Computed values

[DFT-PBEsol] ordered Ta0.25Nb0.75O2 [Cmmm, No. 65], under biaxial strain of -1% in the (001) plane: density of states within about 0.4 eV of the Fermi level = 0.488 states/eV per atom, mean in-plane stress, positive in tension = -3.236 GPa